Simulation summary

Formula; System; Functional; Isotropic ¹³C hyperfine coupling constant [MHz]; Dipolar ¹³C hyperfine coupling constant T (A∥ = a_iso + 2T) [MHz]; Voronoi atomic spin population ρ [electrons]; Integrated s spin density inside the atomic PAW sphere [electrons]; p-projected spin magnetization within the atom's PAW sphere [electrons]
4H-SiC; point defect B_C, 4H polytype, charge 0, spin 1/2, on the quasi-cubic site of C, about C1 symmetry, nucleus: C with 4 Si at 1.89 to 1.91 Å, 3.06 Å from the atom with the most spin, mean of 2 alike; hybrid DFT (HSE06); 17.1; 11.0; 0.100; 0.004; 0.060